CNb2S2, Sb dopant on a S site (SbS) in a sheet, 25% Sb doping
functional: PBEsol+SOC
remark: doubtful
electron work function: 5.61 eV

cubic BaO3Ti [Pm-3m, no. 221]
functional: PBE
calculated VBM–CBM gap: 1.83 eV
observed: band gap = 3.41 eV (thermal gap from high-temperature equilibrium conductivity (above 600 C), conductivity minimum vs PO2)

CoCu [P-6m2, no. 187]
functional: PET-OMat-S (machine-learned potential)
remark: without LO-TO splitting
maximum zone-center phonon frequency (no LO-TO splitting): 262 1/cm

HfZrS4 [P-3m1]
functional: PBE+D3(BJ)
length of lattice vector a: 3.616 Å
c-axis length: 11.47 Å

SnPtS2Se2 [P3m1], P substituting for Se (site 1 of 2), 1 in 8
functional: HSE06
maximum local spin moment: 0.177 Bohr magnetons

Cu2S4ZnZr [I-42m, no. 121]
functional: PBEsol
remark: doubtful
average electron effective mass: 0.71 mₑ

Ga2Pd5Pt [I4/mmm, no. 139]
functional: MACE-MPA-0 (machine-learned potential)
bulk modulus K: 145 GPa

AsCoCuGa [Pmn21, no. 31], (010) slab, 17.3 Å slab
functional: PBE
average distance from each atom to its closest neighbor: 2.382 Å
height difference between the highest and lowest nuclei in the film: 16.77 Å
shortest interatomic distance: 2.268 Å

Ge4BiSb3Te10 [Pm]
functional: PBE
Sb–neighbour distance averaged over the 6 closest atoms: 3.109 Å
Bi–neighbour distance averaged over the 6 closest atoms: 3.180 Å

wurtzite TeZn [P63mc, no. 186], (10-10) slab, 14.8 Å slab
functional: PBEsol
VBM depth below vacuum: 5.14 eV
observed: TeZn (cubic): ionisation energy = 5.76 eV (298 K, photoelectric threshold)

Ce2I2Te [R-3m, no. 166], 2D form, 1-layer slab
functional: LDA (VWN)
electronic DOS in a window of about ±0.2 eV centered on the Fermi energy: 3.400 states/eV per atom
spin polarization ratio near the Fermi energy: 83.59 %
maximum local spin moment: 1.018 Bohr magnetons

Mo2Ta2W [C2/m, no. 12], (100) slab, 6.5 Å slab
functional: AM05
remark: doubtful: it includes the strain energy of another functional's geometry
specific surface energy: 3.57 J m-2